Calculated properties

Crystal, Space group, Functional, Remark, Bulk modulus [GPa]
Pb2Ge2SeTe3, R-3m, MACE-MPA-0 (machine-learned potential), -, 44
cubic TiMoNiAl intermetallic, "F4̄3m, cubic", DFT-HSE06, -, 172
cubic Sc₃InO (scandium indium oxide), "Pm3̄m, cubic", MACE-MPA-0 (machine-learned potential), -, 93
rhombohedral Sc₂IrNi₃ intermetallic, "R3̄m, rhombohedral", PET-OMat-S (machine-learned potential), -, 156
orthorhombic Ti₃TeSe, "Cmcm, orthorhombic", HSE06+D3(BJ), -, 76
trigonal ScGa₄AlP₆ (scandium gallium aluminum phosphide), "P3m1, trigonal", HISS, doubtful: the cell is unstable against strain in DFT, 90
orthorhombic CsNa₂H₃ (cesium sodium hydride), "Immm, orthorhombic", DFT (LDA), -, 20
trigonal LaGd₂Pb₉ intermetallic, "P3̄m1, trigonal", DFT-PBEsol, -, 55